DFT results

PdNiSn$_4$ (No. 123), under 4 GPa pressure by HSEsol => calculated bandgap energy 0.00 eV